| crystal | space group | case | experiment | functional | remark | ionization energy [eV] |
|---|---|---|---|---|---|---|
| β-magnesium silicide(111) surface | - | 18.3 Å film | - | PBE | - | 3.23 |
| β-Zn2V2O7 | C2/m | (110) surface, 10.1 Å film | - | PW91 | - | 7.29 |
| HfPt₂S₆ | P3̄1m, No. 162 | free-standing 2D crystal, 2 layers | - | PBEsol | - | 5.99 |
| PtPdSe₄(010) surface | P2₁/c, No. 14 | 8.9 Å film | - | PBEsol | - | 4.76 |
| In₃Al₂GaS₃Se₃ | - | free-standing 2D crystal | - | r²SCAN | doubtful | 5.91 |
| Hg₃SSeTe(112̄0) surface | P3m1, No. 156 | 4.5 Å film | - | PBEsol | - | 5.30 |
| ordered Cd₀.₅Zn₀.₅O(112̄0) surface | R3m, No. 160 | 6.9 Å film | - | PBEsol+D3 | - | 5.57 |
| HfSnO₄(010) surface | Cmmm, No. 65 | 10.2 Å film | - | LDA | - | 7.29 |
| GePbCSn | R3m | (11-20) surface, 8.1 Å film | - | PBE+D3(BJ) | - | 4.32 |
| TiO₂ (titanium dioxide) | Pnma, No. 62 | (010) surface, 3.8 Å film | TiO2 (anatase, I41/amd): ionisation energy = 7.3 eV (valence band maximum relative to vacuum) | PBE | - | 7.81 |
| InGa2As3 | Imm2 | (100) surface, 8.1 Å film | - | LDA | - | 5.12 |
| Ba₂OS(112̄0) surface | R3̄m, No. 166 | 8.3 Å film | - | optB86b-vdW | - | 3.95 |
| TiGeO₄(010) surface | Cmmm, No. 65 | 16.3 Å film | - | vdW-DF-cx | - | 7.72 |
| β-gallium oxide(100) surface | - | 6.1 Å film | - | PBE+D3 | - | 7.00 |
| GeO₂ (germanium dioxide) | - | (101)-oriented film, about 7 Å thick, with S for the outermost O | - | PBEsol | - | 6.25 |
| GeSiCSn(112̄0) surface | P3m1, No. 156 | 3.7 Å film | - | PBEsol | - | 4.84 |
| AgReO4 | I41/a | (001) surface, 11.6 Å film | - | rSCAN | - | 7.43 |
| CsRbAu2Se2 | - | (010) film, about 11 Å thick (on the ordered crystal's own axes), with Ag for the outermost Rb | - | RPBE | - | 4.46 |
| ordered PbSe₀.₅Te₀.₅(112̄0) surface | R3̄m, No. 166 | 8.9 Å film | - | HSE06 | - | 5.05 |
| SrGa₂H₂(112̄0) surface | P3̄m1, No. 164 | 4.4 Å film | - | MS2 | - | 3.50 |
| LiBiBr₄ | C2/m, No. 12 | free-standing 2D crystal, 1 layer | - | PBE+D3(BJ) | - | 6.98 |
| Hf2N2O | C2/m | (100) surface, 17.8 Å film | - | PBEsol | - | 4.88 |
| α-cesium fluorosulfite(010) surface | Pnma, No. 62 | 12.6 Å film | - | PBEsol | - | 6.39 |
| 2H-copper indium oxide(112̄0) surface | - | 8.2 Å film | - | LDA | - | 4.87 |
| α-cristobalite silica(001) surface | P4₁2₁2, No. 92 | 5.3 Å film | SiO2 (amorphous): ionisation energy = 9.4 eV | SCAN | - | 8.40 |
| ordered Ge₀.₅Si₀.₅O₂(100) surface | P4̄2₁m, No. 113 | 8.7 Å film | - | HSE06@PBE | - | 9.78 |
| Zr3Se2S4 | P-1 | sheet, 1 layer | - | r2SCAN+rVV10 | - | 6.48 |
| SnGeSSe3 | Cm | sheet, 2 layers | - | r2SCAN+D3(BJ) | doubtful | 6.26 |
| GaAlO₃(112̄0) surface | R3c, No. 161 | 4.9 Å film | - | PBE | - | 6.82 |
| Nb₂O₅ (niobium pentoxide) | Pmmn, No. 59 | (010) surface, 12.8 Å film | Nb2O5 (phase not stated): ionisation energy = 7.79 eV | r²SCAN | - | 6.08 |
| Al3NPAs | P3m1 | (11-20) surface, 7.3 Å film | - | PBEsol | - | 5.31 |
| TiS₃ (titanium trisulfide) | - | free-standing 2D crystal | - | LDA | - | 5.37 |